Calculated properties

According to r²SCAN+U, FeGaO<sub>4</sub>Zn (space group Imma, #74) (T/K = 300) has a median mean free path of heat carriers of 170 nm, a median velocity of the phonons responsible for heat conduction of 3.6 km s⁻¹ and a median τ of heat-carrying phonons of 33 ps. At the r2SCAN meta-GGA level, Co<sub>2</sub>GeMn (space group Fm-3m, #225) (T/K = 600) shows a median mean free path of heat carriers of 12 nm, a median velocity of the phonons responsible for heat conduction of 2.8 km s⁻¹ and a median τ of heat-carrying phonons of 4.2 ps.